CsAg4Cl7 (Immm); r2SCAN+rVV10; J$_s$ 0.031 T; electron spin polarisation at ε$_F$ -17 %
In7Sn2 (P-31m); DFT-r2SCAN; smallest indium–indium separation d$_{min}$ 3.33 angstrom; distance between the nearest indium and tin atoms 3.35 angstrom
YPSe$_4$ (#14); r2SCAN+rVV10; V$_{zz}$(Y) -2.91 ×10²¹ V/m²; Y quadrupolar asymmetry parameter η$_Q$ 0.36; V$_{zz}$(P) -1.41 ×10²¹ V/m²; P quadrupolar asymmetry parameter η$_Q$ 0.82
CaBi$_2$O(BO$_3$)$_2$ (#62); r2SCAN+rVV10; distance between the nearest boron and oxygen atoms 1.36 angstrom; distance between the nearest bismuth and oxygen atoms 2.09 angstrom; distance between the nearest calcium and oxygen atoms 2.31 angstrom